Q: What does HSE give for γ-lithium aluminate?
A: The calculated minimum direct energy gap is 6.526 eV.

Q: What does r²SCAN give for monoclinic Al6NbTa (space group C2/m)?
A: The volume is 16 Å³/atom.